DFT results

HSE06 predicts that a Ti substitutional on Hf next to a Zr substitutional on Hf in polar orthorhombic hafnium(IV) oxide in Pca2_1, no. 29 (charge +1, spin 1/2, about C1 symmetry, nucleus: Hf with 7 O at 2.03 to 2.26 Å, 2.26 Å from the atom with the most spin) (remark: a lower, rearranged state exists; the electron may be partly the host's own) has a net spin on the atom (in its Voronoi cell) of -0.005 electrons and a net d spin on the atom (in its PAW sphere) of -0.005 electrons.
PBEsol on HSE06 geometries gives a Co substitutional on Si in 3C-carborundum in F-43m, no. 216 (3C polytype, charge -2, spin 3/2, about Td symmetry, nucleus: Si with 4 C at 1.82 to 1.90 Å, 3.07 Å from the atom with the most spin, mean of 12 alike) a net spin on the atom (in its Voronoi cell) of 0.024 electrons.
PBEsol on HSE06 geometries predicts that a Ga substitutional on Hf next to a Sc substitutional on Hf in hafnium zirconate (HfZrO4) in Pc, no. 7 (polar orthorhombic phase, Hf and Zr in alternate (001) planes, charge -1, spin 1/2, about C1 symmetry, nucleus: Sc with 7 O at 2.05 to 2.41 Å, part of the defect, 2.41 Å from the atom with the most spin) (remark: this charge is never the stable one) has a net spin on the atom (in its Voronoi cell) of -0.007 electrons.
HSE06 gives an O substitutional on As next to a Te substitutional on As in zinc-blende gallium monoarsenide (charge +1, spin 1/2, about C1 symmetry, nucleus: Ga with 4 As at 2.45 Å, 4.05 Å from the atom with the most spin, the higher in isotropic coupling's size of 2 such) (remark: this charge is never the stable one) a net spin on the atom (in its Voronoi cell) of 0.025 electrons, a net s spin on the atom (in its PAW sphere) of 0.008 electrons, a net p spin on the atom (in its PAW sphere) of 0.011 electrons and a net d spin on the atom (in its PAW sphere) of 0.003 electrons.
DD-PBE0 on HSE06 geometries predicts that a Fe substitutional on Si in zinc-blende SiGe (an ordered alloy, charge -2, spin 2, about Td symmetry, nucleus: Si with 4 Ge at 2.39 to 2.41 Å, 7.87 Å from the atom with the most spin, mean of 12 alike) has a net spin on the atom (in its Voronoi cell) of 0.003 electrons.
r2SCAN on HSE06 geometries predicts that a Zn substitutional on Al next to interstitial Cu in alpha-aluminum(III) oxide (charge +1, spin 1/2, about C1 symmetry, nucleus: Cu with 6 O at 1.95 to 2.09 Å, 1 Zn at 2.18 Å and 1 Al at 2.28 Å, part of the defect and with the most spin) has a net spin on the atom (in its Voronoi cell) of 0.628 electrons.
DD-PBE0 on HSE06 geometries gives Hf on Y's site next to Zr on Y's site in cubic Y2O3 in Ia-3 (charge +1, spin 1/2, on the Y site with 6 O at a mean 2.28 Å and the Y site with 6 O at a mean 2.28 Å, about C1 symmetry, nucleus: Y with 6 O at 2.23 to 2.44 Å, 3.82 Å from the atom with the most spin) a net spin on the atom (in its Voronoi cell) of 0.130 electrons.
r2SCAN on HSE06 geometries gives a La substitutional on Zr in zircon (ZrSiO4) (charge 0, spin 1/2, about C1 symmetry, nucleus: Si with 4 O at 1.59 to 1.65 Å, 1.65 Å from the atom with the most spin) (remark: the defect's images may have set the spin's place) a net spin on the atom (in its Voronoi cell) of -0.009 electrons.
r2SCAN on HSE06 geometries predicts that a Cr substitutional on La in hexagonal lanthanum sesquioxide in P-3m1, no. 164 (charge 0, spin 3/2, about Cs symmetry, nucleus: La with 7 O at 2.37 to 2.78 Å, 3.9 Å from the atom with the most spin, mean of 2 alike) has a net spin on the atom (in its Voronoi cell) of 0.002 electrons.
DD-PBE0 on HSE06 geometries predicts that a C substitutional on O next to a Si substitutional on Zr in monoclinic zirconium(IV) oxide in P2_1/c, no. 14 (charge -1, spin 1/2, on the O site with 4 Zr at a mean 2.21 Å, about C1 symmetry, nucleus: Si with 3 O at 1.66 to 1.73 Å and 1 C at 1.86 Å, part of the defect, 1.86 Å from the atom with the most spin) (remark: this charge is never the stable one) has a net spin on the atom (in its Voronoi cell) of 0.004 electrons.
HSE06 predicts that a Sc substitutional on Sn in rutile tin(IV) oxide (charge +1, spin 1, about C2v symmetry, nucleus: Sn with 6 O at 2.04 to 2.09 Å, 4.81 Å from the atom with the most spin, mean of 4 alike) has a net spin on the atom (in its Voronoi cell) of 0.000 electrons.
r2SCAN on HSE06 geometries predicts that Se at a substitutional site in cubic diamond (carbon) (charge +1, spin 1/2, about Cs symmetry, nucleus: Se with 4 C at 1.79 to 1.84 Å, part of the defect and with the most spin) has a net spin on the atom (in its Voronoi cell) of 0.241 electrons.
r2SCAN on HSE06 geometries predicts that P on Si's site next to Ti on Si's site in beta-Si3N4 in P63/m (charge -2, spin 1/2, about C1 symmetry, nucleus: Si with 4 N at 1.67 to 1.75 Å, 3.1 Å from the atom with the most spin) has a net spin on the atom (in its Voronoi cell) of 0.004 electrons.
PBEsol on HSE06 geometries gives a Co substitutional on Si in disilicon dinitride oxide (Si2N2O) in Cmc2_1, no. 36 (charge -1, spin 2, about C1 symmetry, nucleus: Co with 1 O at 1.79 Å and 3 N at 1.88 Å, part of the defect and with the most spin) a net spin on the atom (in its Voronoi cell) of 2.786 electrons.
DD-PBE0 on HSE06 geometries predicts that interstitial Ir in wurtzite gallium mononitride (charge 0, spin 1/2, about Cs symmetry, nucleus: Ir with 3 N at 1.99 to 2.44 Å and 5 Ga at 2.21 to 2.58 Å, part of the defect and with the most spin) has a net spin on the atom (in its Voronoi cell) of 0.498 electrons.
HSE06 gives Au at a substitutional site next to S at a substitutional site in elemental silicon-I (charge 0, spin 1/2, about Cs symmetry, nucleus: Au with 3 Si at 2.35 to 2.38 Å and 1 S at 2.77 Å, part of the defect and with the most spin) a net spin on the atom (in its Voronoi cell) of 0.206 electrons, a net s spin on the atom (in its PAW sphere) of -0.003 electrons, a net p spin on the atom (in its PAW sphere) of 0.088 electrons and a net d spin on the atom (in its PAW sphere) of 0.051 electrons.
PBEsol on HSE06 geometries predicts that Co on Ti's site in tetragonal SrTiO3 in I4/mcm (charge -2, spin 3/2, about Ci symmetry, nucleus: Ti with 6 O at 1.82 to 2.05 Å, 3.85 Å from the atom with the most spin, mean of 2 alike) (remark: some of the distortion may be the host's own) has a net spin on the atom (in its Voronoi cell) of 0.004 electrons.
DD-PBE0 on HSE06 geometries gives an O substitutional on N next to a Zr substitutional on Al in wurtzite aluminium nitride in P6_3mc, no. 186 (charge -1, spin 1/2, about Cs symmetry, nucleus: Zr with 1 O at 2.11 Å and 4 N at 2.11 to 2.80 Å, part of the defect and with the most spin) a net spin on the atom (in its Voronoi cell) of 0.503 electrons.
PBEsol on HSE06 geometries predicts that a Ti substitutional on Hf next to a vacancy on the Si sublattice in hafnon (hafnium(IV) silicate) (charge -1, spin 1/2, about C2v symmetry, nucleus: Ti with 6 O at 1.75 to 2.37 Å, part of the defect, 3.43 Å from the atom with the most spin) has a net spin on the atom (in its Voronoi cell) of 0.001 electrons.
HSE06 gives B on Ge's site next to S on Ge's site in diamond-cubic Ge in Fd-3m (at the measured lattice, charge 0, spin 1/2, about Cs symmetry, nucleus: Ge with 4 Ge at 2.44 to 2.45 Å, 6.1 Å from the atom with the most spin) a net spin on the atom (in its Voronoi cell) of 0.025 electrons, a net s spin on the atom (in its PAW sphere) of 0.003 electrons, a net p spin on the atom (in its PAW sphere) of 0.012 electrons and a net d spin on the atom (in its PAW sphere) of 0.001 electrons.
r2SCAN on HSE06 geometries gives an Ag substitutional on In in bixbyite diindium trioxide in Ia-3, no. 206 (charge +1, spin 1/2, on the In site with 6 O at a mean 2.18 Å, about Ci symmetry, nucleus: In with 6 O at 2.13 to 2.22 Å, 3.87 Å from the atom with the most spin, mean of 2 alike) a net spin on the atom (in its Voronoi cell) of 0.001 electrons.
PBEsol on HSE06 geometries predicts that Os on Ti's site in rutile TiO2 in P42/mnm (charge +3, spin 1/2, about D2h symmetry, nucleus: Ti with 6 O at 1.85 to 2.07 Å, 3.07 Å from the atom with the most spin, mean of 2 alike) has a net spin on the atom (in its Voronoi cell) of 0.017 electrons.
PBEsol on HSE06 geometries gives a Fe substitutional on Ga next to a Ge substitutional on Ga in beta-gallium sesquioxide in C2/m, no. 12 (charge +1, spin 5/2, on the Ga site with 4 O at a mean 1.84 Å and the Ga site with 6 O at a mean 2.00 Å, about C1 symmetry, nucleus: Fe with 6 O at 1.93 to 2.22 Å, part of the defect and with the most spin) a net spin on the atom (in its Voronoi cell) of 4.050 electrons.
HSE06 predicts that antisite B on the N sublattice next to a Mg substitutional on B in h-boron nitride in P6_3/mmc, no. 194 (at the measured lattice, charge +2, spin 1/2, about Cs symmetry, nucleus: B with 3 N at 1.53 to 1.62 Å, part of the defect and with the most spin) has a net spin on the atom (in its Voronoi cell) of 0.459 electrons, a net s spin on the atom (in its PAW sphere) of 0.042 electrons and a net p spin on the atom (in its PAW sphere) of 0.226 electrons.
PBEsol on HSE06 geometries predicts that a Sn substitutional on P in zinc-blende gallium monophosphide (charge +1, spin 1, about C3v symmetry, nucleus: Ga with 3 P at 2.35 Å and 1 Sn at 2.53 Å, 2.53 Å from the atom with the most spin) (remark: the ground state is unsure) has a net spin on the atom (in its Voronoi cell) of 0.006 electrons.
r2SCAN on HSE06 geometries gives a Ge substitutional on Si next to a Mg substitutional on Si in quartz (silicon(IV) oxide) in P3_221, no. 154 (charge -1, spin 1/2, about C1 symmetry, nucleus: Si with 4 O at 1.61 to 1.62 Å, 5.78 Å from the atom with the most spin) (remark: HSE06, which gave the structure, may spread the hole too far) a net spin on the atom (in its Voronoi cell) of 0.000 electrons.
r2SCAN on HSE06 geometries gives a Si substitutional on Ge next to a vacancy on the Ge sublattice in rutile germanium(IV) oxide (charge -3, spin 1/2, about C1 symmetry, nucleus: O with 1 Si at 1.80 Å and 1 Ge at 1.93 Å, with the most spin) a net spin on the atom (in its Voronoi cell) of 0.777 electrons.